PBEsol gives BF2NaO3Zn2 (space group No. 5) (at p = 5 GPa) a volume of 10.6 Å³ per atom.